Simulation summary

PET-OMAD-S (machine-learned potential) run on CuAl2Se4 (No. 121) finished: average volume per atom = 22.5 A^3/atom
DFT-PBEsol run on MgCdZn2 (No. 139) (remark: without LO-TO splitting) finished: top zone-centre optical mode = 226 cm⁻¹
MS-PBEl run on Au4In7Cu (No. 215) finished: density of electronic states g(E) within roughly 0.4 eV on either side of the Fermi level = 0.373 states/eV per atom
DFT-PBEsol run on ZrHfN2 (No. 59) finished: Debye temperature from elastic constants = 579.9 K
DFT (r2SCAN) run on KBaHgAs (F-43m) (remark: without LO-TO splitting) finished: top zone-centre optical mode = 129 cm⁻¹
DFT (r2SCAN) run on PdCuSb2 (No. 164) (remark: doubtful) finished: Fermi-surface average of vF = 7.311 10⁵ m/s
PET-MAD-S 1.6 (machine-learned potential) run on PbSi5C6 (No. 157) finished: average volume per atom = 11.5 A^3/atom
DFT (r2SCAN) run on InGa6P7 (No. 44) (remark: without LO-TO splitting) finished: top zone-centre optical mode = 388 cm⁻¹
DFT-PBEsol run on LaScO2 (No. 166), at 12 GPa finished: frequency of the lowest Γ-point optical mode (negative values denote imaginary frequencies) = 130.9 cm⁻¹
ωB97X run on Al2NP (No. 26), -1% biaxial strain in the (010) plane finished: theoretical minimum direct band gap = 6.413 eV
DFT (r2SCAN) run on Ba3Sr (P-6m2) (remark: doubtful) finished: Fermi-surface average of vF = 2.071 10⁵ m/s
DFT-PBEsol run on MgSi4 (I4/m) finished: B0 = 82 GPa
OFR2 run on Hf2V3Pt (No. 166) finished: formation energy = -0.47 eV atom⁻¹
hybrid DFT (HSE06) run on Ba3Fe2S6 (No. 139) (remark: not the ground state) finished: net magnetic moment μ = 0.91 μ_B/atom
r2SCAN50 run on MgIn2Se2S2 (No. 1) finished: theoretical energy gap = 4.90 eV
DFT-PBEsol run on BaLaNO (R3m) (remark: doubtful: the cell is unstable against strain in DFT) finished: single-crystal elastic constant C11 = 141.3 GPa, single-crystal elastic constant C12 = 88.96 GPa, single-crystal elastic constant C13 = 61.40 GPa, single-crystal elastic constant C33 = 158.4 GPa, single-crystal elastic constant C44 = -3.54 GPa